{"formula": "Pt₅RhLa₆", "sg": "#12", "xc": "DFT (r2SCAN)", "DOS at EF with SOC [per eV per atom]": 0.49, "cohesive energy per atom with spin-orbit coupling (SOC) [eV/atom]": 5.60}